Calculated properties

We ran DFT-r2SCAN on chromium titanium tantalum oxide (CrTiTaO₆) in P4₂nm, no. 102 and found that its volume is 10.7 Å³ per atom. We ran r²SCAN+U on yttrium magnesium nickel fluoride (Y₈MgNi₃F₃₂) in C2/m, no. 12 and found that its volume is 13.0 Å³ per atom.